Q: What does HSE give for SnMo3Se6Te2 in P3m1 (at 4.5 GPa)?
A: The calculated band gap is 0.0 eV.

Task: estimate the rev-vdW-DF2 result for Bi$_6$O$_{12}$Os in R$\bar{3}$, no. 148.
Answer: calculated band gap 0.0 eV